DFT results

At the r2SCAN+rVV10//rev-vdW-DF2 level, the cleavage of HBr* to Br* + H* on Mo(110) with a preadsorbed N adlayer of areal density 8.0 nm⁻² (1.12 nm² cell) (remark: not checked against measurements) shows a reaction energy (each species adsorbed separately) of -1.45 eV.